According to CCSD(T)//PBE0-D3(BJ), the gas-phase reaction ZrCl → Zr + Cl (remark: not checked against measurements; spin-orbit coupling is treated only roughly; a ground state's spin is unsure) has a bond dissociation enthalpy at 298 K of 433.9 kJ/mol.

At the DFT (r2SCAN) level, interstitial H in amorphous In-Ga-Zn oxide (In:Ga:Zn = 2:3:1) (174-atom sample no. 3) (remark: a learned potential made the glass; the activation energy is too high, to judge by measurements) shows a long-range migration barrier from the deepest site (charge +1) of 1.19 eV.

According to rev-vdW-DF2//r2SCAN+rVV10, the etch step (*O)2SiCl2 + HCl(g) + H2O(g) → (*O)SiCl3 + *OH + H2O(g) (HCl breaking the Si-O back bond, with H2O as the proton's relay; once the site has reacted with 1 HCl) on amorphous SiO2 with 4.1 OH per nm² (at the Si that starts bonded to O at 1.60, O at 1.61, Cl at 2.02 and Cl at 2.04 Å, whose 1.61 Å bond breaks, 1.45 nm² cell) (remark: r2SCAN+rVV10 missed its lab check on barriers; one patch of a glass that a learned potential made; one site of one small amorphous model; the surface is metastable, as it has a lower form) has an activation barrier (from the adsorbed state) of 0.90 eV, a transition-state energy (relative to the separated reactants) of -0.31 eV, a reverse barrier (from the adsorbed products) of 0.39 eV and an overall barrier (largest rise from any state to a later one, desorption included) of 1.04 eV.

At the r2SCAN-D4/SMD//B3LYP-D4 level, the aqueous cleavage of the Si-Si bond of Si(SiH3)(CH3)(OH)-SiH3 (a cluster model of silicon with carbon) by water (3 additional explicit water molecules, pure water, direct pathway without an adduct, not the lowest path found) (remark: this method missed its lab check) shows a Gibbs energy barrier at 25 °C (largest rise from the reactants or any minimum reached first) of 107.3 kJ/mol.

According to transition-state theory on r2SCAN+rVV10, one H2 molecule in amorphous-phase InGaZnO$_{4}$ (at the bottleneck in one glass model, encircled by 2 Ga, 1 In, 1 Zn and 4 O atoms, centred 1.75 Å from the closest atom of the undistorted host, tightest contact 1.88 Å from guest H to host O) (remark: not checked against measurements; a learned potential made the glass; for the intact gas, which may also react with the glass; a lower path may be missing; uncertain by an order of magnitude or more; a real film may be far more permeable) has a log10 of the permeability in mol/(m s Pa) (that cell's, dilute gas, 25 °C) of -45.9, a log10 of the permeability in mol/(m s Pa) (that cell's, dilute gas, 200 °C) of -34.0 and a log10 of the permeability in mol/(m s Pa) (that cell's, dilute gas, 400 °C) of -28.0.

According to PBEsol ΔSCF on r2SCAN+rVV10 geometries, a C atom (bonded to 3 H and N; one of 8 alike) of intact adsorbed Ti(NMe2)4 on bare Si(100) in the p(2×2) buckled-dimer reconstruction (at a coverage of 0.85/nm²) (remark: its lab check passed, but had no case like this; partly dissociated, with a bond stretched by over 18%) has a core-level C 1s binding energy (from the vacuum level of the adsorbate-free surface, calibrated to one measured line) of 290.55 eV.

According to rev-vdW-DF2, the reaction SiHF2* → SiF2* + H* on Si-terminated CoSi2(111) (remark: not checked against measurements) has a reaction energy (each species adsorbed separately) of -0.14 eV.

According to DFT (r2SCAN), an O atom (bonded to 2 In and 2 Zn; 2.91 Å from the defect) at an O vacancy holding one H (charge +1; as H on metal; the missing O was bonded to 2 In and 2 Zn; nearest metals Zn at 1.8 Å, Zn at 2.3 Å, In at 2.5 Å, In at 2.6 Å and Zn at 2.8 Å) in amorphous indium-zinc oxide (1:3 In:Zn) (remark: not checked against measurements; a learned potential made the glass; without the cell's charged background, about 0.2 eV higher per unit of positive charge; with the core hole its sign may differ) has an initial-state O 1s binding-energy shift (relative to its element's mean in the defect-free film) of -0.18 eV and an initial-state O 1s binding-energy shift (relative to the same atom without the defect) of 0.11 eV.

According to r2SCAN+rVV10, the ligand transfer F* + Zn(CH3)2 → CH3* + ZnF(CH3), which hands CH3 to a top Al atom (originally bonded to 3 O and 3 F) on fluorinated alpha-Al$_{2}$O$_{3}$(0001), 15.3 F/nm² (A = 1.37 nm² per surface cell) (remark: not checked against measurements; a surface atom is also pulled from its site; the product has a lower form) has a reaction energy (from the separated reactants to the separated products) of 3.19 eV and a desorption energy of the gaseous product of 2.05 eV.

According to DD-PBE0 on HSE06 geometries, the La$_{\mathrm{Hf}}$ defect in HZO (Pc, #7) (polar orthorhombic phase, Hf and Zr in alternate (001) planes, charge +1, spin 1, about C1 symmetry, nucleus: O with 1 Hf at 2.01 Å, 1 Zr at 2.15 Å, 1 O at 2.31 Å and 1 La at 2.49 Å, 2.31 Å from the atom with the most spin) (remark: a lower, rearranged state exists; the defect's images may have set the spin's place) has an isotropic ¹⁷O hyperfine coupling a of -20.1 MHz, an axial ¹⁷O hyperfine coupling b (A∥ = a + 2b) of -28.0 MHz, a quadrupole coupling eQVzz/h of ¹⁷O of -5.54 MHz and a net spin on the atom (in its Voronoi cell) of 0.346 electrons.

According to RPBE//rev-vdW-DF2, C6H6 adsorbed on Ni(111) (remark: the same calculation in rev-vdW-DF2 missed its lab check) has an adsorption energy (negative if bound) of -0.01 eV and a formation energy (against CH4(g) and H2(g)) of 6.99 eV.

At the DFT (PBEsol) level, Al-doped rutile TiO$_{2}$ with 2 Al replacing Ti and 1 O vacancy per 12 formula units (lowest arrangement found, stress-free, space group Pm, the ideal rutile cell's axes a ≤ b, single domain at 0 K and fixed strain) (remark: the same calculation in r2SCAN+rVV10 missed its lab check; seems to include a switch that may be irreversible; the cell is polar, so this may be a frozen ferroelectric's response; undoped rutile TiO2 comes out much too soft) shows a permittivity between fields of ±1 MV/cm (along c) of 283, a polarization induced by 1 MV/cm (along c, in the stiffer sense) of 12.98 μC/cm², an energy density stored at 1 MV/cm (along c, in the stiffer sense) of 4.88 J/cm³, a polarization induced by 1 MV/cm (along c, in the softer sense) of 37.03 μC/cm² and an energy density stored at 1 MV/cm (along c, in the softer sense) of 5.15 J/cm³.

At the DFT (PBEsol) level, the band of the C-H stretch of CH3 bonded to N (the highest in wavenumber of 3 such; 3 modes per cell) at the reacting site after the step N-H* + Hf(NMe2)4 → N-Hf(NMe2)3* + HNMe2 on β-Si3N4(0001) with 6.0 NH2 and 6.0 NH per nm² (1.5 nm² cell) (remark: not checked against measurements; the product may have lower forms; rough, from few k-points) shows an infrared intensity (per cell, summed over both in-plane directions) of 59 km/mol.

According to DFT (r2SCAN), Si substituting for Co at the coincidence interface of B20 CoSi(001) with TiN(001) (substituting for Co 0.9 Å from the interface plane, one antisite atom per 0.77 nm², matched at 4:9 surface cells, rotated by 0°, TiN strained by -2.4% and -2.4%) (remark: not checked against measurements; an idealized interface, with no sites tried inside the TiN; the host has moments that may be an artifact; the interface was relaxed in a higher electronic state) has a segregation energy from a substitutional site in bulk CoSi (negative if bound) of -1.69 eV.

At the PBE0-D3(BJ)//ωB97X-D3(BJ) level, the gas-phase ion-pair formation e⁻ + HfCl3(NH3) → HfCl2(NH3)⁺ + Cl⁻ + e⁻ (remark: not checked against measurements) shows a thermochemical threshold energy at 0 K of 7.56 eV.

At the ωB97M-V//r2SCAN+rVV10 level, the reaction Al* + 3 F* + 3 HBr(g) → AlBr3(g) + 3 HF(g) at the added Al atom (originally bonded to 5 F) on alpha-AlF$_{3}$ (01$\bar{1}$2) slab with one surplus AlF$_{3}$ formula unit on the surface (A = 1.92 nm² per surface cell) (remark: r2SCAN+rVV10 missed its lab check on which materials etch) shows an overall reaction energy per atom removed of 3.97 eV.

According to DFT (r2SCAN), wurtzite GaN with Sc on 33.3% of the cation sites ((0001) film at 0% biaxial strain, one quasi-random Ga32Sc16N48 cell) (remark: not checked against measurements) has a static permittivity perpendicular to c (at fixed strain) of 10.71 and a static permittivity along c (at fixed strain) of 13.19.

According to DFT-LDA, Y-doped wurtzite AlN with Y on 50% of cation sites (fully relaxed, single Al$_{24}$Y$_{24}$N$_{48}$ SQS, single domain) (remark: not checked against measurements) has a piezoelectric constant e33 of 2.86 C/m², a piezoelectric constant e31 of -0.78 C/m², a piezoelectric constant e15 of -0.29 C/m² and a piezoelectric constant e31,f of a clamped film of -2.78 C/m².

According to HSE06 on r2SCAN geometries, an O atom (bonded to 1 In and 2 Ga; 2.87 Å from the defect) at an O vacancy (charge 0; the missing O was bonded to 1 In and 2 Ga; nearest metals In at 1.7 Å, Ga at 1.8 Å, Ga at 2.5 Å, Ga at 3.3 Å and In at 3.4 Å) in amorphous indium-gallium oxide (2:1 In:Ga) (remark: such values missed their lab check; a learned potential made the glass; includes a lasting rearrangement of the glass) has a quadrupole coupling C_Q of ¹⁷O of 5.11 MHz.

At the a collision-limit estimate on ωB97M-V//PBE0-D3(BJ) level, the gas-phase reaction SiMe3F → SiMe2F + Me (remark: not checked against measurements) shows a log10 of an upper bound on the high-pressure rate constant in s⁻¹ (200 °C) of -25.8, a log10 of an upper bound on the high-pressure rate constant in s⁻¹ (300 °C) of -18.0 and a log10 of an upper bound on the high-pressure rate constant in s⁻¹ (400 °C) of -12.5.

According to PBE0-D3(BJ), gaseous [SrF2]2 has a shortest Sr-F distance (centre to ligand) of 2.140 Å, a longest Sr-F distance (centre to ligand) of 2.437 Å, an intrinsic atomic orbital charge on the central Sr of 1.89 e, a Bader charge on the central Sr of 1.71 e and a distance between the two central atoms of 3.230 Å.

At the r2SCAN+rVV10 + spin-orbit coupling level, the vacancy V_Mo in free-standing ML 2H-MoS$_{2}$ (4% tensile biaxial strain) (remark: such values missed their lab check) shows a transition level above valence band (+1/0) of -0.39 eV, a transition level below conduction band (+1/0) of 1.27 eV, a transition level relative to the vacuum level (+1/0) of -6.29 eV, a transition level above valence band (0/-1) of 0.54 eV, a transition level below conduction band (0/-1) of 0.33 eV and a transition level relative to the vacuum level (0/-1) of -5.35 eV.

According to RPBE on r2SCAN+rVV10 geometries, one Li atom on free-standing monolayer 1H-MoSe2 with a vacancy of one Mo and all its six Se neighbours (remark: the same calculation in r2SCAN+rVV10 missed its lab check; the empty opening is metastable) has a binding energy (at its deepest site, against the free atom, positive if bound) of 3.01 eV and an energy relative to an adatom on the pristine sheet (at its deepest site) of -1.93 eV.

According to PBEsol + Boltzmann transport, Ti$_{3}$B$_{4}$ (Immm, #71) (remark: the same calculation in r2SCAN missed its lab check) has a phonon-limited resistivity at 373 K (along a) of 11.3 μΩ cm, a phonon-limited resistivity at 373 K (along b) of 22.5 μΩ cm, a phonon-limited resistivity at 373 K (along c) of 25.6 μΩ cm and a phonon-limited resistivity at 373 K (averaged over directions) of 17.5 μΩ cm.